Calculated properties

[PBEsol (partly with r2SCAN force constants) + T-matrix] zinc-blende SiC, selenium at the carbon position (SeC), charge +1, 1 unpaired electron (remark: not checked against measurements; the defect's scattering is probably a little low; a charged defect's resonance can depend on the cell's size; leaves out scattering by the defect's spin or reorientation): f_res,min from the phonon scattering phase shifts, sharp or broad resonance = 4.9 THz